{"compound": "Be2SnSiP4", "space_group": "I-4", "system": "+2% biaxial strain in the (001) plane", "method": "DFT (r2SCAN)", "relative change in the (001) interplanar spacing [%]": -1.524}
{"compound": "Mg2CdZnO4", "space_group": "P-4m2", "method": "DFT (r2SCAN)", "remark": "without LO-TO splitting", "ω_max(Γ) [1/cm]": 629}